Calculated properties

When cation-codoped polar orthorhombic ZrO2 containing Sr (6.25% of cation sites) and Mo (6.25% of cation sites) (σ = 0, one Zr28Sr2Mo2O64 SQS supercell, coherent polarization reversal with polar/spacer layer exchange) is calculated with DFT (PBEsol) (remark: the same calculation in r2SCAN+rVV10 missed its lab check; real films switch at far lower fields), the intrinsic coercive field from the path's steepest slope (forward) is 6.9 MV/cm and the intrinsic coercive field from the path's steepest slope (backward) is 7.0 MV/cm.
We ran DFT (PBEsol) on polar orthorhombic (Pca21) HfO2 with Gd on 12.5% of the cation sites and compensating vacancies on 3.12% of the O sites ((001) thin film, in-plane biaxial strain 0%, one Hf28Gd4O62 quasirandom supercell, homogeneous ferroelectric switching with the path passing through the tetragonal polymorph) (remark: the same calculation in r2SCAN+rVV10 missed its lab check; real films switch at far lower fields) and found that its intrinsic coercive field from the path's steepest slope (forward) is 9.4 MV/cm and its intrinsic coercive field from the path's steepest slope (backward) is 2.2 MV/cm.
We ran DFT (PBEsol) on wurtzite AlN:Si with 6.25% cation-site substitution and 2.08% of cation sites vacant for charge compensation (biaxially strained (+3%) (0001) film, single Al44Si3N48 SQS, coherent polarization reversal through the layered hexagonal phase) (remark: the same calculation in r2SCAN+rVV10 missed its lab check; real films switch at far lower fields) and found that its intrinsic coercive field from the path's steepest slope (forward) is 19.9 MV/cm and its intrinsic coercive field from the path's steepest slope (backward) is 20.0 MV/cm.
When polar orthorhombic (Pca21) HfO2 with Mg on 6.25% of the cation sites and compensating vacancies on 3.12% of the O sites ((111) film, +2% biaxial strain, Hf30Mg2O62 SQS cell, homogeneous polarization switching via Pbcm with O crossing the cation planes) is calculated with DFT (PBEsol) (remark: the same calculation in r2SCAN+rVV10 missed its lab check; real films switch at far lower fields), the intrinsic coercive field from the path's steepest slope (forward) is 23.1 MV/cm and the intrinsic coercive field from the path's steepest slope (backward) is 17.0 MV/cm.
We ran DFT (PBEsol) on cation-codoped polar orthorhombic Hf0.5Zr0.5O2 containing Sr (6.25% of cation sites) and Ta (12.5% of cation sites) (zero stress, one Hf13Zr13Ta4Sr2O64 SQS supercell, coherent switching, oxygen moving across the cation planes, Pbcm pathway) (remark: the same calculation in r2SCAN+rVV10 missed its lab check; real films switch at far lower fields) and found that its intrinsic coercive field from the path's steepest slope (forward) is 14.6 MV/cm and its intrinsic coercive field from the path's steepest slope (backward) is 16.7 MV/cm.
When wurtzite AlN with Mg on 8.33% of the cation sites and Ti on 8.33% of the cation sites ((0001) film at +3% biaxial strain, one quasi-random Al40Mg4Ti4N48 cell, uniform polarization reversal through the layered hexagonal structure) is calculated with r2SCAN meta-GGA (remark: the same calculation in r2SCAN+rVV10 missed its lab check; real films switch at far lower fields), the intrinsic coercive field from the path's steepest slope (forward) is 16.3 MV/cm and the intrinsic coercive field from the path's steepest slope (backward) is 15.4 MV/cm.
We ran r2SCAN meta-GGA on polar orthorhombic (Pca21) Hf0.5Zr0.5O2 with Mg on 6.25% of the cation sites and compensating vacancies on 3.12% of the O sites ((111) film, 0% biaxial strain, Hf15Zr15Mg2O62 SQS cell, homogeneous polarization switching via Pbcm with O crossing the cation planes) (remark: the same calculation in r2SCAN+rVV10 missed its lab check; real films switch at far lower fields) and found that its intrinsic coercive field from the path's steepest slope (forward) is 20.7 MV/cm and its intrinsic coercive field from the path's steepest slope (backward) is 16.0 MV/cm.
When polar orthorhombic ZrO2 (space group Pca2₁) (+2% biaxially strained (011) film, homogeneous polarization reversal, O ions traversing the metal planes, Pbcm path) is calculated with DFT-LDA (remark: the same calculation in r2SCAN+rVV10 missed its lab check; real films switch at far lower fields), the intrinsic coercive field from the path's steepest slope (forward) is 14.1 MV/cm and the intrinsic coercive field from the path's steepest slope (backward) is 14.1 MV/cm.
We ran r2SCAN meta-GGA on polar orthorhombic (Pca21) Hf0.5Zr0.5O2 with Ca on 6.25% of the cation sites and compensating vacancies on 3.12% of the O sites ((111) film, -2% biaxial strain, Hf15Zr15Ca2O62 SQS cell, homogeneous polarization switching via Pbcm with O crossing the cation planes) (remark: the same calculation in r2SCAN+rVV10 missed its lab check; real films switch at far lower fields) and found that its intrinsic coercive field from the path's steepest slope (forward) is 16.8 MV/cm and its intrinsic coercive field from the path's steepest slope (backward) is 19.0 MV/cm.
When polar orthorhombic (Pca21) HfO2 with La on 6.25% of the cation sites and compensating vacancies on 1.56% of the O sites ((111) film at -1% biaxial strain, one quasi-random Hf30La2O63 cell, uniform polarization reversal through the tetragonal structure) is calculated with DFT (PBEsol) (remark: the same calculation in r2SCAN+rVV10 missed its lab check; the tetragonal structure is distorted; real films switch at far lower fields), the intrinsic coercive field from the path's steepest slope (forward) is 10.3 MV/cm and the intrinsic coercive field from the path's steepest slope (backward) is 10.1 MV/cm.
We ran DFT (PBEsol) on Zn-Sn co-doped wurtzite AlN with 8.33% Zn and 8.33% Sn on the cation sites (stress-free, single Al40Zn4Sn4N48 special quasirandom structure, collective polarization reversal through the hexagonal-BN-like intermediate) (remark: the same calculation in r2SCAN+rVV10 missed its lab check; real films switch at far lower fields) and found that its intrinsic coercive field from the path's steepest slope (forward) is 26.8 MV/cm and its intrinsic coercive field from the path's steepest slope (backward) is 26.5 MV/cm.